{"compound": "GdAgTe2", "space_group": "P-42_1m", "method": "DFT-r2SCAN", "remark": "without scattering by spins", "a-axis lattice thermal conductivity at 300 K (r2SCAN, phonon BTE) [W/(m K)]": 0.97, "lattice thermal conductivity along the b axis at 300 K (BTE, r2SCAN) [W/(m K)]": 0.97, "r2SCAN BTE lattice thermal conductivity along c at 300 K [W/(m K)]": 0.99, "lattice contribution to the thermal conductivity at 300 K (directional average, single isotope per element, r2SCAN + BTE) [W/(m K)]": 0.98, "maximum directional lattice thermal conductivity at 300 K from the Boltzmann transport equation with r2SCAN [W/(m K)]": 0.99}
{"compound": "Hf2Zr2O", "space_group": "C2/m", "method": "DFT-PBEsol", "average volume per atom [Å³/atom]": 18.2}